Computed values

r2SCAN+rVV10 run on Ru_5 on single-layer MoSe2, most stable flat-lying geometry (remark: the flat form isn't level) finished: shortest Ru-Ru distance in the cluster = 2.28 Å, shortest interatomic distance to Se in the surface = 2.29 Å, Bader charge transfer from the cluster to the support (positive when the cluster loses electrons) = 0.51 e, Hirshfeld-partitioned net spin moment on the supported cluster = 0.0 μ_B, cluster/support interaction energy with the isolated cluster kept at its adsorbed geometry (positive for attraction) = 5.03 eV
r2SCAN with semicore states run on a-InGaZnO4 cooled at a rate of 3 × 10¹² K/s, Ga atom (bonded to 4 O at 1.85 to 1.89 Å) (the higher in coupling of 2 such), defect-free, melt-quenched sample 5 (remark: such values missed their lab check; a learned potential made the glass) finished: ⁷¹Ga quadrupole coupling constant (C_Q) = 23.6 MHz
r2SCAN+rVV10 run on non-crystalline Ta3N5, one H2O molecule, site of lowest insertion energy in one supercell, nearest atom of the unperturbed glass 2.25 Å from its center, tightest contact H–N 1.71 Å (remark: not checked against measurements; a learned potential made the glass; for the intact gas, which may also react with the glass) finished: binding energy of the dissolved species in the host (free gas as zero, negative if bound) = -0.49 eV, change in zero-point energy on dissolution = 0.10 eV
r²SCAN run on osmium (Os) [P6_3/mmc, no. 194], self-supporting film (orientation (0001), thickness 3.02 nm), 14 ML, T = 300 K, I ∥ [11-20] (remark: not checked against measurements) finished: width-normalized ballistic conductance at ΔEF = -0.2 eV = 48.6 G₀/nm, width-normalized ballistic conductance at ΔEF = -0.1 eV = 47.1 G₀/nm, width-normalized ballistic conductance at ΔEF = +0.1 eV = 48.7 G₀/nm, width-normalized ballistic conductance at ΔEF = +0.2 eV = 50.1 G₀/nm
r2SCAN + defect scattering theory run on Ru [P63/mmc], Te on Ru's site finished: isotropic average of the dilute-limit defect resistivity per at.% = 8.81 μΩ cm per at.%, residual resistivity increase per at.% of defects along [100], dilute limit = 9.38 μΩ cm per at.%, c-axis residual resistivity per atomic percent in the dilute limit = 7.69 μΩ cm per at.%
r2SCAN+rVV10 run on polar orthorhombic (Pca21) Hf0.5Zr0.5O2 with La on 12.5% of the cation sites and compensating vacancies on 3.12% of the O sites, (111) film at 0% biaxial strain, one quasi-random Hf14Zr14La4O62 cell, single domain, axis 1 the long one and 3 along the polarization as counted from fluorite finished: unrelaxed-ion elastic constant C33 = 413 GPa
ωB97M-V//ωB97X-D3(BJ) run on H atom loss from gaseous WH2Cl2 to form WHCl2 (remark: not checked against measurements) finished: bond cleavage energy at 0 K = 2.92 eV
ωB97M-V/SMD//B3LYP-D4 with no outer waters run on aqueous conversion of [Cr(C2H6O7P2)(H2O)4]⁺ (octahedral, quartet, ligand bound by 2 phosphoryl O, protonated at alcohol O and phosphoryl O ×2) to [Cr(C2H6O7P2)(H2O)5]⁺ (octahedral, quartet, ligand bound by 1 phosphoryl O, protonated at alcohol O and phosphoryl O ×2), balanced by liquid water; ligand, in any protonation state: 1-hydroxyethane-1,1-diphosphonate (remark: not checked against measurements) finished: standard-state Gibbs free energy change (25 °C) = 41.1 kJ/mol